Relaxed structures from a DFT study of interstitial H near the interface of SiO2 on Si(001) (model 2)

They can include metastable forms and reference structures, such as a clean host or a free molecule. Learned potentials proposed many of the starting structures, and made any amorphous part.

A periodic cell (H7O84Si167, charge -1), relaxed in HSE06:
258
Lattice="12.1738 0 0 0 12.1738 0 0.0833 -0.0539 29.9199" pbc="T T T"
H 12.11 8.174 0.064
Si 9.062 6.947 0.214
Si 7.052 10.754 0.553
Si 4.122 5.257 0.682
O 7.851 7.931 0.676
Si 0.948 0.419 0.842
O 8.612 5.575 0.938
Si 10.067 3.017 1.107
O 3.9 6.806 1.079
Si 11.156 7.756 1.103
H 3.543 1.234 1.153
Si 4.93 1.761 1.239
Si 0.027 4.104 1.238
O 2.059 11.437 1.162
Si 10.928 11.65 1.284
O 2.999 9.108 1.894
Si 7.329 8.848 1.952
Si 6.167 0.056 2.226
Si 8.748 4.599 2.247
Si 1.144 2.346 2.311
Si 4.756 3.764 2.378
Si 3.557 7.662 2.426
Si 9.935 1.158 2.496
Si 12.059 6.077 2.476
Si 11.004 9.656 2.478
Si 2.528 10.57 2.466
Si 6.752 4.282 3.545
Si 5.602 8.018 3.515
Si 7.944 0.671 3.647
Si 9.042 9.198 3.628
Si 4.369 11.504 3.622
Si 2.972 3.014 3.685
Si 1.806 6.686 3.707
Si 10.282 5.469 3.832
Si 0.649 10.228 3.835
Si 11.659 1.824 3.885
Si 6.144 6.14 4.897
Si 3.692 1.172 4.979
Si 7.32 2.488 4.997
Si 9.649 7.361 5.049
Si 4.953 9.726 5.025
Si 8.504 11.004 5.023
Si 2.402 4.848 5.051
Si 0.06 12.113 5.132
Si 10.982 3.666 5.164
Si 1.234 8.436 5.173
Si 4.303 5.494 6.302
Si 1.907 0.571 6.418
Si 5.499 1.841 6.352
Si 9.122 3.045 6.429
Si 7.868 6.714 6.406
Si 11.511 7.897 6.433
Si 3.116 9.102 6.403
Si 6.719 10.372 6.409
Si 10.347 11.55 6.405
Si 0.628 4.282 6.486
Si 6.111 0.024 7.738
Si 4.894 3.677 7.707
Si 3.691 7.28 7.742
Si 9.751 1.206 7.762
Si 1.26 2.408 7.767
Si 8.511 4.885 7.764
Si 12.152 6.1 7.815
Si 7.292 8.54 7.766
Si 10.947 9.738 7.777
Si 2.495 10.926 7.772
Si 7.936 0.594 9.111
Si 11.595 1.792 9.117
Si 3.079 3.06 9.099
Si 6.697 4.263 9.119
Si 1.84 6.731 9.114
Si 5.478 7.923 9.123
Si 9.12 9.128 9.121
Si 0.628 10.342 9.106
Si 4.307 11.578 9.112
Si 10.329 5.474 9.152
Si 2.446 4.89 10.444
Si 3.68 1.223 10.461
Si 7.302 2.405 10.456
Si 10.959 3.617 10.462
Si 6.106 6.109 10.472
Si 9.737 7.328 10.487
Si 1.225 8.547 10.499
Si 4.886 9.76 10.478
Si 8.547 10.954 10.486
Si 0.032 12.144 10.499
Si 1.876 0.597 11.838
Si 5.492 1.797 11.841
Si 9.13 2.974 11.805
Si 0.608 4.29 11.788
Si 4.271 5.506 11.802
Si 7.921 6.735 11.844
Si 3.049 9.207 11.837
Si 6.718 10.363 11.829
Si 11.548 7.944 11.857
Si 10.387 11.493 11.868
Si 1.257 2.467 13.106
Si 4.897 3.662 13.137
Si 8.514 4.834 13.09
Si 3.637 7.35 13.12
Si 9.733 1.139 13.182
Si 12.133 6.096 13.158
Si 7.372 8.598 13.218
Si 6.046 12.128 13.23
Si 11.022 9.727 13.338
Si 2.439 10.98 13.294
Si 11.615 1.811 14.42
Si 1.759 6.866 14.43
Si 5.482 7.983 14.445
Si 3.077 3.075 14.473
Si 6.729 4.26 14.486
Si 10.272 5.44 14.482
Si 7.892 0.5 14.552
Si 9.172 9.137 14.716
Si 0.691 10.312 14.744
Si 4.272 11.519 14.701
Si 2.504 5.036 15.628
Si 6.25 6.201 15.731
Si 7.413 2.421 15.792
Si 10.958 3.582 15.779
Si 12.203 0.128 15.923
Si 3.679 1.306 15.915
Si 9.308 7.08 15.906
Si 1.015 8.37 16.088
Si 4.831 9.583 16.065
Si 8.509 10.967 16.114
O 7.734 6.663 16.353
Si 0.61 4.495 16.912
Si 4.162 6.099 16.957
Si 10.161 0.218 17.149
Si 5.576 2.031 17.143
Si 9.343 2.495 17.156
Si 3.143 8.283 17.203
Si 1.811 0.917 17.291
Si 6.704 10.034 17.467
O 12.118 5.847 17.589
Si 10.587 6.39 17.757
O 5.352 3.438 17.925
H 9.758 5.221 18.134
H 2.2 11.97 18.183
O 6.019 0.979 18.297
Si 1.507 3.011 18.443
Si 4.288 4.458 18.593
O 9.014 3.07 18.678
O 3.034 8.549 18.845
O 2.951 3.602 18.939
O 10.486 9.98 18.862
O 10.657 7.358 19.042
Si 6.016 11.685 18.951
Si 10.687 11.546 19.244
O 6.346 7.148 19.495
Si 7.015 8.648 19.451
O 4.552 11.457 19.611
O 0.574 2.967 19.771
Si 10.148 8.683 19.753
O 12.194 11.813 19.815
O 4.907 4.965 20.002
O 8.554 8.599 20.001
O 7.108 11.649 20.151
Si 8.927 3.053 20.291
Si 2.978 8.354 20.442
H 6.235 9.367 20.48
O 9.707 11.924 20.486
Si 5.416 6.374 20.592
O 8.061 1.796 20.793
O 2.408 0.084 20.864
O 10.404 2.888 20.902
O 8.236 4.37 20.948
O 4.109 7.282 20.941
O 1.479 7.953 20.923
Si 8.248 0.21 21.007
Si 3.711 11.296 20.969
O 11.041 8.838 21.087
Si 0.823 0.007 21.177
Si 11.981 2.808 21.164
O 3.284 9.761 21.164
Si 0.086 8 21.744
O 0.257 1.389 21.787
O 11.729 6.481 21.846
O 6.335 5.963 21.877
O 0.159 3.945 22.239
O 4.62 11.684 22.244
Si 7.343 4.746 22.258
O 0.655 11.055 22.297
H 8.116 12.038 22.423
O 6.551 3.413 22.739
Si 12.02 5.35 22.941
O 0.248 8.693 23.212
O 8.261 5.182 23.531
Si 0.094 10.265 23.566
O 1.151 5.816 23.749
Si 4.646 -0.006 23.774
O 4.989 1.562 23.762
O 10.739 10.75 23.807
O 10.815 5.311 24
Si 6.118 2.646 24.089
O 3.197 11.915 24.441
Si 9.427 4.792 24.589
O 5.76 11.401 24.642
O 9.576 3.185 24.747
O 7.353 1.881 24.822
O 8.242 10.612 24.808
O 0.984 10.581 24.887
O 3.237 5.224 25.029
O 5.609 6.354 24.962
O 6.335 8.878 24.971
Si 9.754 11.099 25.036
O 5.485 3.741 25.083
O 9.668 0.541 25.222
Si 1.655 5.417 25.209
Si 8.851 1.924 25.442
Si 6.756 10.384 25.37
Si 4.747 5.096 25.5
Si 2.412 11.015 25.514
O 0.976 3.995 25.633
Si 6.043 7.599 25.891
O 3.3 9.726 25.916
O 9.175 5.475 26.043
O 1.296 6.627 26.226
O 10.346 10.208 26.244
O 2.916 2.478 26.562
O 7.364 7.242 26.747
Si 1.385 2.929 26.787
O 0.462 1.575 26.852
O 4.844 7.909 26.926
O 2.182 11.8 26.904
O 8.788 2.22 27.027
O 6.687 10.536 26.999
O 4.744 5.154 27.116
H 3.627 2.644 27.186
Si 8.274 6.02 27.273
Si 3.735 9.004 27.304
O 12.039 8.517 27.515
Si 1.105 7.44 27.612
Si 11.157 9.893 27.59
Si 0.927 0.251 27.697
O 7.309 4.804 27.762
O 12.046 11.217 27.875
O 2.438 8.302 27.958
O 5.431 2.913 28.096
O 1.165 3.712 28.166
Si 5.776 4.503 28.155
O 5.509 0.287 28.285
O 4.443 10.043 28.337
Si 5.852 10.865 28.376
O 9.309 0.167 28.524
Si 8.887 1.728 28.545
O 9.145 6.58 28.525
O 0.925 6.291 28.755
O 10.033 9.807 28.775
Si 5.868 1.669 29.054
O 1.286 0.757 29.194
O 7.461 1.815 29.291
Si 1.316 4.802 29.324
O 9.869 2.665 29.417
O 5.491 5.124 29.608
Si 9.417 11.106 29.605
O 2.88 4.745 29.79

A periodic cell (H13O168Si334, charge +1), relaxed in HSE06:
515
Lattice="12.1738 12.1738 0 -12.1738 12.1738 0 0.0833 -0.0539 29.9199" pbc="T T T"
H -0.078 8.159 0.076
H -0.075 20.335 0.076
Si -3.13 6.942 0.238
Si -3.128 19.119 0.232
Si -5.141 10.746 0.548
Si 7.033 10.745 0.557
Si 4.096 5.247 0.68
O -4.342 7.928 0.69
O 7.832 7.925 0.693
Si 4.1 17.421 0.686
Si -11.244 12.58 0.838
Si 0.924 12.58 0.843
O -3.588 5.574 0.964
O -3.58 17.746 0.954
Si -2.125 3.009 1.115
O 3.864 6.793 1.084
Si -1.034 7.748 1.116
Si -2.126 15.184 1.115
O 3.876 18.968 1.09
Si -1.033 19.923 1.114
Si 0.008 4.098 1.242
O -10.135 11.427 1.171
O 2.036 11.427 1.17
H -8.654 13.398 1.166
H 3.524 13.395 1.157
Si -7.267 13.926 1.244
Si 4.91 13.924 1.24
Si 0.008 16.272 1.24
Si -1.267 11.638 1.29
Si 10.909 11.641 1.285
O 2.976 9.097 1.906
O 2.978 21.271 1.908
Si -4.869 8.846 1.958
Si 7.306 8.843 1.961
Si -6.025 12.221 2.224
Si 6.148 12.221 2.228
Si 1.123 2.336 2.31
Si -3.448 4.587 2.259
Si 1.12 14.51 2.312
Si -3.446 16.765 2.255
Si 3.531 7.649 2.43
Si -7.44 15.931 2.38
Si 4.733 15.926 2.382
Si 3.534 19.824 2.434
Si -0.137 6.066 2.487
Si -1.19 9.648 2.488
Si -9.666 10.561 2.472
Si 2.506 10.56 2.47
Si -2.259 13.322 2.501
Si 9.915 13.322 2.5
Si -0.137 18.241 2.485
Si -1.189 21.825 2.485
Si -6.594 8.006 3.522
Si 5.578 8.002 3.518
Si -5.444 16.445 3.55
Si -3.154 9.189 3.635
Si 9.022 9.19 3.635
Si -7.822 11.495 3.622
Si 4.349 11.492 3.621
Si -4.251 12.834 3.65
Si 7.924 12.833 3.649
Si 6.728 16.441 3.551
Si 2.951 3.004 3.685
Si 1.783 6.675 3.716
Si 2.949 15.175 3.685
Si 1.783 18.849 3.715
Si -1.912 5.458 3.842
Si 0.628 10.218 3.841
Si -1.912 17.633 3.841
Si 0.627 22.394 3.84
Si -0.534 1.815 3.885
Si -0.536 13.988 3.888
Si -6.055 6.124 4.903
Si 6.121 6.126 4.904
Si -7.245 9.716 5.026
Si 4.928 9.711 5.023
Si -3.693 10.994 5.028
Si 8.481 10.994 5.027
Si -8.502 13.338 4.977
Si 3.668 13.333 4.976
Si 7.298 14.647 5.001
Si -4.875 14.651 4.999
Si 2.383 4.835 5.055
Si -2.549 7.352 5.055
Si 0.038 12.103 5.134
Si 2.379 17.007 5.052
Si -2.548 19.527 5.055
Si 0.037 24.28 5.132
Si -1.21 3.654 5.169
Si 1.211 8.425 5.178
Si -1.213 15.829 5.169
Si 1.209 20.601 5.176
Si 4.282 5.477 6.31
Si 4.277 17.648 6.306
Si -4.332 6.702 6.41
Si -0.686 7.886 6.437
Si -9.083 9.096 6.404
Si 3.094 9.089 6.406
Si -5.481 10.362 6.411
Si 6.692 10.354 6.406
Si -1.848 11.538 6.407
Si 10.325 11.54 6.405
Si -10.29 12.74 6.413
Si 1.885 12.733 6.416
Si -6.696 14.004 6.354
Si 5.474 13.997 6.35
Si -3.074 15.207 6.433
Si 9.102 15.204 6.43
Si -4.33 18.878 6.413
Si -0.687 20.062 6.438
Si 0.61 4.271 6.49
Si 0.607 16.442 6.49
Si 3.672 7.269 7.745
Si -6.091 12.188 7.74
Si 6.08 12.177 7.732
Si -7.301 15.834 7.717
Si 4.865 15.825 7.709
Si 3.663 19.443 7.735
Si 1.244 2.398 7.768
Si -3.686 4.87 7.763
Si -0.041 6.089 7.817
Si -4.91 8.53 7.767
Si 7.268 8.531 7.773
Si -1.248 9.727 7.781
Si -9.709 10.924 7.766
Si 2.47 10.915 7.769
Si -2.445 13.365 7.761
Si 9.73 13.366 7.762
Si 1.24 14.566 7.766
Si -3.686 17.047 7.768
Si -0.046 18.262 7.815
Si -1.252 21.904 7.78
Si -0.595 1.779 9.113
Si 3.058 3.04 9.113
Si -1.866 5.459 9.147
Si 1.824 6.717 9.117
Si -6.732 7.919 9.118
Si 5.454 7.914 9.133
Si -3.079 9.12 9.119
Si 9.097 9.123 9.127
Si 0.61 10.332 9.108
Si -7.905 11.581 9.108
Si 4.278 11.563 9.112
Si 7.907 12.744 9.095
Si -4.261 12.757 9.107
Si -0.598 13.948 9.113
Si 3.054 15.202 9.11
Si -5.498 16.423 9.127
Si 6.671 16.415 9.111
Si 1.818 18.889 9.11
Si 0.604 22.512 9.104
Si -1.867 17.633 9.153
Si 2.435 4.879 10.45
Si 7.263 14.544 10.437
Si 2.424 17.044 10.436
Si 6.071 18.268 10.447
Si -1.238 3.6 10.453
Si 6.09 6.1 10.478
Si -2.462 7.315 10.476
Si 1.219 8.538 10.499
Si -7.336 9.763 10.463
Si 4.864 9.756 10.485
Si -3.658 10.945 10.484
Si 8.52 10.951 10.491
Si 0.009 12.129 10.504
Si 12.187 12.137 10.505
Si -8.519 13.383 10.489
Si 3.648 13.36 10.482
Si -4.892 14.561 10.459
Si -1.239 15.768 10.453
Si -2.46 19.49 10.485
Si 1.202 20.712 10.486
Si 0.594 4.258 11.777
Si 4.262 5.485 11.816
Si -4.294 6.727 11.811
Si -0.643 7.946 11.834
Si -9.161 9.198 11.838
Si -5.514 10.382 11.801
Si 6.688 10.367 11.835
Si 5.466 13.945 11.845
Si -3.062 15.126 11.802
Si 9.096 15.108 11.768
Si 0.59 16.421 11.771
Si 4.251 17.652 11.79
Si -4.27 18.9 11.85
Si -0.642 20.113 11.842
Si 3.036 9.19 11.858
Si -1.818 11.5 11.866
Si 10.361 11.514 11.869
Si -10.326 12.745 11.872
Si 1.843 12.728 11.872
Si -6.696 13.962 11.856
Si -3.737 4.788 13.01
Si 1.238 2.455 13.129
Si -0.079 6.078 13.11
Si 3.683 7.347 13.137
Si 1.235 14.612 13.118
Si 4.867 15.811 13.13
Si -3.672 16.989 13.077
Si -0.069 18.239 13.109
Si 3.64 19.512 13.091
Si -4.885 8.604 13.15
Si 7.349 8.603 13.208
Si -2.472 13.304 13.203
Si 9.707 13.325 13.206
Si -7.264 15.832 13.159
Si -1.219 9.709 13.315
Si -9.752 10.947 13.339
Si -6.153 12.124 13.252
Si 6.026 12.121 13.255
Si -1.198 21.901 13.308
Si 2.426 10.932 13.353
Si 1.776 18.914 14.35
Si -1.975 5.407 14.358
Si 1.784 6.741 14.365
Si -6.717 7.966 14.443
Si -0.58 13.966 14.43
Si -0.585 1.843 14.458
Si 5.521 7.963 14.506
Si -9.083 15.196 14.472
Si 3.063 15.207 14.475
Si -5.424 16.427 14.514
Si 6.697 16.41 14.471
Si -1.905 17.582 14.452
Si -3.125 9.199 14.626
Si -4.317 12.69 14.584
Si 7.869 12.689 14.582
Si 9.137 9.168 14.687
Si -7.911 11.487 14.742
Si 0.579 10.344 14.772
Si 4.265 11.499 14.752
Si 0.59 22.534 14.752
Si 2.608 5.001 15.636
Si -2.982 7.085 15.641
Si -5.945 6.174 15.707
Si 2.507 17.151 15.656
Si -1.267 3.671 15.774
Si -4.774 14.607 15.846
Si 7.393 14.616 15.82
Si -1.205 15.758 15.775
Si -5.793 18.372 15.781
Si -2.763 19.284 15.838
Si -8.504 13.452 15.949
Si 3.665 13.466 15.945
Si 1.15 20.528 15.943
Si -0.034 0.172 16.003
Si 1.313 8.378 16.001
Si -0.013 12.328 16
Si -7.307 9.547 16.1
Si 4.912 9.581 16.121
Si -3.709 10.981 16.136
Si 8.505 10.992 16.14
O -4.433 6.644 16.301
O -4.294 18.828 16.408
Si 0.689 4.405 16.83
O -1.867 7.173 16.849
Si 0.599 16.659 16.947
Si 4.275 6.022 17.01
Si 4.177 18.206 16.977
Si -0.689 19.466 17.096
Si -2.064 12.419 17.202
Si 10.104 12.463 17.238
Si -6.604 14.137 17.188
Si 5.568 14.168 17.176
Si -2.817 14.737 17.172
Si 9.325 14.784 17.186
Si -0.351 7.334 17.314
Si 3.324 8.218 17.329
Si -10.383 13.104 17.325
Si 1.801 13.109 17.336
Si 3.196 20.397 17.257
Si -5.411 9.934 17.543
Si 6.79 9.975 17.543
H 0.247 5.791 17.55
O -0.066 18.033 17.573
O 5.344 15.532 18.029
O -6.871 15.47 18.079
H 2.176 11.984 18.228
O -6.147 12.988 18.23
O 6.016 13.034 18.239
H -10.03 12.003 18.251
Si 1.475 3.012 18.512
Si 1.493 15.202 18.511
O -0.838 20.284 18.479
O -3.076 3.372 18.64
O -3.023 15.465 18.646
Si 4.292 4.398 18.682
Si 4.305 16.601 18.656
O -1.668 9.975 18.841
O -0.51 7.639 18.88
O 3.028 8.458 18.93
O 2.986 20.687 18.863
O 2.884 3.653 19.012
Si -6.184 11.58 19.009
Si 6.047 11.624 19.011
O 2.935 15.801 18.997
O 9.929 10.182 19.176
Si -1.537 11.537 19.284
O -3.171 7.935 19.442
Si -4.75 8.412 19.369
Si 7.312 8.403 19.352
Si 10.5 11.676 19.401
O -3.31 20.041 19.433
O -5.768 7.139 19.524
O 6.291 7.127 19.482
Si -1.899 20.834 19.539
Si -1.681 8.546 19.581
O -7.683 11.373 19.592
O 4.571 11.369 19.631
O 0.459 3.006 19.76
O -0.033 11.814 19.845
O 0.572 15.128 19.835
O -0.106 23.895 19.849
O 4.937 17.159 20.031
O 4.9 4.941 20.07
O 7.098 11.711 20.241
Si -3.202 15.257 20.246
Si 8.893 15.397 20.246
O -5.189 11.637 20.283
O -2.564 11.836 20.5
O -4.138 13.976 20.501
O 7.894 14.168 20.531
Si 2.962 20.496 20.473
Si 5.443 6.348 20.644
Si 3.006 8.305 20.552
H -4.963 9.232 20.578
H 7.073 9.218 20.563
O 9.662 12.273 20.65
Si 5.455 18.566 20.627
O -9.847 12.22 20.793
O 2.394 12.189 20.835
O -1.855 2.91 20.927
O -1.778 14.924 20.915
O 4.151 19.485 20.933
O 1.488 20.028 20.942
O -1.136 20.839 20.947
O -3.921 4.516 20.981
O 4.15 7.253 21.03
O 1.526 7.899 21.049
Si -8.533 11.274 20.96
Si 3.718 11.264 20.995
Si -3.988 12.443 20.985
Si 8.134 12.653 21.034
O -3.866 16.534 20.988
O -1.101 8.748 21.061
Si -0.277 2.798 21.182
O -8.959 9.741 21.18
O 3.32 9.726 21.221
Si -11.419 12.137 21.171
Si 0.817 12.128 21.197
Si -0.204 14.919 21.224
O 0.195 1.364 21.737
Si 0.066 20.079 21.718
Si 0.098 7.945 21.815
O 0.286 13.509 21.833
O -0.457 18.561 21.834
O -5.845 6.004 21.939
O -0.446 6.429 21.865
O -5.771 18.119 21.885
O -7.638 11.709 22.219
O 0.119 3.897 22.271
O 0.649 10.969 22.28
O 4.613 11.704 22.252
O 0.099 16.045 22.314
Si -4.782 16.89 22.29
Si 7.358 16.974 22.318
O 0.634 23.204 22.306
H -4.079 12.316 22.439
H 7.949 12.505 22.477
O -5.58 15.547 22.728
O 6.602 15.606 22.759
Si -0.158 5.309 22.979
Si -0.167 17.476 22.98
O 0.165 20.828 23.157
O 0.185 8.659 23.269
O -3.901 5.226 23.588
Si 0.074 10.247 23.591
O -3.899 17.337 23.573
Si 0.063 22.394 23.563
O 1.164 5.781 23.747
O 5.003 13.749 23.744
O 1.154 17.965 23.742
O 10.719 10.728 23.806
O -1.443 10.764 23.81
Si -7.563 12.163 23.763
Si 4.642 12.186 23.788
O -7.187 13.725 23.751
O -1.348 5.302 24.049
Si -6.049 14.799 24.087
Si 6.13 14.829 24.1
O -1.355 17.488 24.053
O -9.006 11.907 24.44
O 3.19 11.933 24.447
Si -2.741 4.793 24.639
O -6.439 11.369 24.589
O 5.748 11.405 24.65
Si -2.738 16.953 24.64
O -2.608 3.181 24.754
O -3.949 10.626 24.792
O 8.226 10.621 24.8
O -4.821 14.033 24.826
O 7.35 14.049 24.837
O -2.594 15.345 24.778
O 0.985 10.583 24.885
O 0.981 22.677 24.867
O 3.246 5.21 25.027
O 5.614 6.352 24.955
O -5.832 8.865 24.971
O 6.33 8.878 24.973
Si -2.434 11.094 25.046
Si 9.741 11.092 25.042
O 3.235 17.398 25.033
O 5.609 18.523 24.97
O -6.679 15.914 25.056
O 5.483 15.919 25.084
Si 1.666 5.396 25.218
O 9.669 12.71 25.223
Si 1.653 17.582 25.214
O -2.506 12.707 25.251
Si -5.435 10.381 25.352
Si 6.746 10.383 25.375
Si 4.758 5.09 25.494
Si -9.779 10.982 25.505
Si 2.411 11.021 25.52
Si -3.33 14.085 25.465
Si 8.85 14.09 25.454
Si 4.742 17.27 25.511
O 0.99 3.973 25.634
O 0.974 16.161 25.634
Si -6.126 7.593 25.9
Si 6.04 7.596 25.892
O -8.867 9.71 25.905
O 3.302 9.731 25.91
O -2.983 5.459 26.094
O -2.996 17.639 26.084
O 1.293 6.61 26.224
O -1.847 10.181 26.239
O 1.279 18.797 26.219
O -1.845 22.369 26.245
O -9.267 14.618 26.606
O 2.909 14.647 26.571
Si 1.376 2.909 26.8
O -4.806 7.233 26.755
O 7.356 7.236 26.753
Si 1.375 15.093 26.791
O 0.449 1.559 26.851
O -7.325 7.904 26.934
O 4.832 7.9 26.918
O -10.03 11.761 26.892
O 2.172 11.795 26.912
O 0.45 13.74 26.85
O 6.68 10.533 27.003
O -5.515 10.552 26.978
O -3.42 14.386 27.046
O 8.786 14.386 27.037
O 4.753 5.143 27.108
O 4.736 17.324 27.125
H -8.552 14.827 27.213
H 3.615 14.806 27.202
Si -3.907 6.014 27.302
Si -8.444 8.993 27.301
Si 3.727 8.998 27.298
Si -3.909 18.195 27.298
O -0.148 8.503 27.51
O -0.149 20.683 27.519
Si 1.095 7.43 27.607
Si -1.031 9.877 27.587
Si 1.092 19.608 27.608
Si -1.037 22.054 27.595
Si -11.267 12.406 27.695
Si 0.909 12.416 27.696
O -4.867 16.977 27.791
O 7.298 16.973 27.782
O 2.426 8.298 27.945
O -0.145 11.206 27.861
O 2.428 20.467 27.947
O -0.158 23.383 27.884
O -6.748 15.084 28.106
O 5.416 15.08 28.103
O 1.13 3.703 28.168
O 1.145 15.876 28.169
Si -6.403 16.673 28.166
Si 5.763 16.67 28.168
O -7.747 10.039 28.334
O 4.433 10.032 28.337
O -6.687 12.459 28.289
O 5.495 12.453 28.29
Si -6.342 10.864 28.365
Si 5.838 10.857 28.377
O -2.879 12.331 28.532
O 9.289 12.329 28.531
O -3.04 18.764 28.545
O -3.04 6.577 28.553
Si -3.308 13.89 28.562
Si 8.873 13.891 28.555
O 0.916 6.287 28.756
O -2.153 9.796 28.775
O 0.914 18.459 28.753
O -2.164 21.966 28.779
Si -6.323 13.836 29.062
Si 5.854 13.835 29.056
O -10.898 12.912 29.191
O 1.259 12.918 29.197
Si 1.295 4.795 29.322
O -4.731 13.969 29.316
O 7.446 13.982 29.298
Si 1.298 16.97 29.322
O -2.318 2.653 29.428
O -2.324 14.829 29.429
Si -2.773 11.091 29.605
Si 9.397 11.092 29.607
O -6.706 17.298 29.614
O 5.473 17.289 29.621
O 2.859 4.725 29.788
O 2.86 16.907 29.796
